Computed values

formula & symmetry & system & functional & remark & result \\
\hline
one C atom filling a monovacancy 4.6 Å beneath the W(100) surface & - & C moves off-site on relaxation & rev-vdW-DF2 & - & height of C above the clean surface's top atoms -3.15 Å; displacement of C from the lattice site 1.49 Å; distance from C to the nearest W 2.11 Å; Bader charge of C -1.38 e; largest displacement of a host atom 0.48 Å \\
CaAg2Ge2 & I4/mmm & after r2SCAN structural relaxation & r²SCAN + Boltzmann transport with a constant mean free path & not checked against measurements & transverse orbital magnetoresistance Δρ/ρ (averaged over three axes, with field times mean free path at 100 T nm) 0.66 %; transverse orbital magnetoresistance Δρ/ρ (averaged over three axes, with field times mean free path at 1000 T nm) 22 %; longitudinal orbital magnetoresistance Δρ/ρ (averaged over three axes, with field times mean free path at 100 T nm) 0.29 %; longitudinal orbital magnetoresistance Δρ/ρ (averaged over three axes, with field times mean free path at 1000 T nm) 12 % \\
gaseous Fe(NO) & - & name: nitrosyliron & binary-encounter-Bethe (BEB) theory on Hartree-Fock orbitals with an ωB97M-V threshold & not checked against measurements; its ionization threshold is unsure; Hartree-Fock's electronic state may differ from DFT's; a ground state's spin is unsure; spin-contaminated & peak total electron-impact ionization cross section 6.40 Å²; electron energy at the peak of the ionization cross section 82 eV \\
Zn adatom on a free-standing 1H-WSe2 monolayer with a V_Se2 column vacancy (top and bottom Se of the same column missing) & - & - & RPBE on r²SCAN+rVV10 geometries & the same calculation in r2SCAN+rVV10 missed its lab check & binding energy (at its deepest site, against the free atom, positive if bound) -0.63 eV; energy relative to the free atom (at the transition state for passing through) 2.74 eV; energy relative to an adatom on the pristine sheet (at its deepest site) 0.50 eV; energy relative to an adatom on the pristine sheet (at the transition state for passing through) 2.62 eV \\
Ca2Pd2Ag & Immm & r2SCAN structure, axes a < b < c & r²SCAN & - & product ρλ of resistivity and mean free path (constant mean free path, along a) 15.7 ×10⁻¹⁶ Ω m²; product ρλ of resistivity and mean free path (constant mean free path, along b) 15.5 ×10⁻¹⁶ Ω m²; product ρλ of resistivity and mean free path (constant mean free path, along c) 22.3 ×10⁻¹⁶ Ω m²; product ρλ of resistivity and mean free path (constant mean free path, from the conductivity's mean over directions) 17.3 ×10⁻¹⁶ Ω m² \\
gas-phase dissociative ionization e⁻ + Ir(hfac)(CO)2 → Ir(hfac)(CO) + CO⁺ + 2 e⁻ & - & hfac: hexafluoroacetylacetonato & ωB97M-V//ωB97X-D3(BJ) & not checked against measurements & thermochemical threshold energy at 0 K 17.05 eV \\
Rh(001)/P4mm-BaTiO3(001)/Rh(001) junction in short circuit & - & 17 cation planes thick, ending in TiO2, fcc Rh strained to fit the film, abrupt single-domain model, planes counted from the interface that the polarization points away from & r²SCAN+rVV10 & not checked against measurements & out-of-plane polar cation-anion offset in cation plane 13 0.10 Å; out-of-plane polar cation-anion offset in cation plane 14 0.08 Å; out-of-plane polar cation-anion offset in cation plane 15 0.09 Å; out-of-plane polar cation-anion offset in cation plane 16 0.06 Å; out-of-plane polar cation-anion offset in cation plane 17 0.10 Å \\
zinc-blende gallium phosphide & - & substitutional Ge on the P site (Ge_P), charge state -1, free-carrier scattering neglected, defect concentration 1 × 10²⁰ cm⁻³ & HSE06 (partly with r²SCAN force constants) + T-matrix and Boltzmann transport & the same calculation in r2SCAN missed its lab check on dopants that give free carriers; the defect's scattering is probably a little low & reduction of the lattice thermal conductivity at 300 K 44 %; added thermal resistivity at 300 K 6.8 m K/kW \\